{"formula": "CuBS2", "sg": "Pmc2_1, orthorhombic", "xc": "DFT (r2SCAN)", "r2SCAN electronic dielectric constant": 7.55}
{"formula": "Ir2GaGe", "sg": "Pmn2_1, orthorhombic", "xc": "r2SCAN+rVV10", "average volume per atom [A^3/atom]": 15.5}
{"formula": "Be2Ge5N8", "sg": "C2/m", "case": "(100) surface", "xc": "DFT (r2SCAN)", "surface energy σ [J m⁻²]": 1.18}
{"formula": "CuGaSnTe4", "sg": "I-4, tetragonal", "case": "temperature: 300", "xc": "DFT (r2SCAN)", "r2SCAN BTE lattice thermal conductivity along c at 300 K [W/mK]": 4.06}
{"formula": "Sc3As2Te", "sg": "P-3m1", "xc": "r2SCAN+rVV10", "average volume per atom [A^3/atom]": 21.9}
{"formula": "PbSn2GeTe4(021) surface", "sg": "Cm, monoclinic", "xc": "r2SCAN+rVV10", "surface energy σ [J m⁻²]": 0.35}
{"formula": "La3Ti2Ge4N11(100) surface", "sg": "P4_2bc, tetragonal", "xc": "DFT (r2SCAN)", "remark": "may be polar", "surface energy σ [J m⁻²]": 1.85}
{"formula": "Be4B6O12S", "sg": "I-43m", "case": "temperature: 300, mass of: S, mass: 16.0", "xc": "Boltzmann equation in r2SCAN, with S's mass set to 16", "mean phonon Γ/ω at 300 K (r2SCAN BTE, atomic mass of one species altered) [%]": 0.22, "Γ_4ph/Γ_total of heat-carrying phonons at 300 K (r2SCAN, BTE, mass of one element changed) [%]": 2.4}
{"formula": "AlW2O6", "sg": "P4_2/mnm, tetragonal", "xc": "DFT (r2SCAN)", "magnetic moment [μ_B/atom]": 0.00}
{"formula": "CsRbIr2Ta2O12", "sg": "Imm2, orthorhombic", "xc": "DFT (r2SCAN)", "bulk modulus B [GPa]": 119}
{"formula": "Cs2Te", "sg": "Pnma, orthorhombic", "xc": "r2SCAN+rVV10", "average volume per atom [A^3/atom]": 48.6}
{"formula": "FeAuO2", "sg": "P41212", "xc": "r2SCAN+U", "shear modulus of elasticity [GPa]": 13, "Young's modulus [GPa]": 38}